DFT results

According to HSE06, K2Zr(BO3)2 (space group No. 166) has a magnetic moment of 0.0 μ_B/atom.